{"formula": "trigonal Cd₂LiAg₃", "sg": "P-3m1, trigonal", "xc": "DFT-LDA", "remark": "doubtful", "enthalpy of mixing ΔH_mix from the Pm-3m end members AgCd and AgLi [meV atom⁻¹]": -26.13}